First-principles data

Q: What does GGA-PBEsol give for Lu6P3Se2Te [C2/m]?
A: The average volume per atom is 22 Å3/atom.